Formula	System	Theory	Remark	Result
gaseous SiMe2(OH)2⁺	doublet, cation of: dihydroxydimethylsilane	ωB97X-D3(BJ)	-	θ_O-Si-O 114 degrees
InCp adsorbed on hydroxylated bixbyite In2O3(111), with 3.4 bridging OH per nm²	non-dissociative adsorption, θ = 0.56 nm⁻²	r2SCAN+rVV10	not checked against measurements	adsorption energy E_ads (negative = exothermic) -1.01 eV